crystal	symmetry	system	method	remark	total magnetic moment per atom [μB/atom]
Pd3Co3Fe	Imm2, No. 44	(010)-oriented surface, 5.3 Å film	HSE06	doubtful: the run may have ended in a false, metastable or unconverged electronic or spin state	1.5
Mg2Co3Ga	P63/mmc	(10-10) surface, 4.2 Å film	HSE06	-	1.0
Y2MnAsO8	I-4m2	(100) surface, 10.6 Å film	LDA	-	0.2
Cu2Pt2Co	R3m, No. 160	-	r2SCAN	-	0.4